cubic perovskite BaMoO$_3$ (Pm$\bar{3}$m), +3.6% biaxial strain in (001), no Poisson relaxation by HSE06 → DOS within ~0.2 eV of E$_F$ 0.360 states/eV per atom, energy difference ΔE with respect to the unstrained lattice 38.75 meV per atom, mean biaxial stress (tension positive) 12.35 GPa
Ti$_2$Os$_3$P$_2$ (R3m) by PBEsol → bulk elastic modulus 245 GPa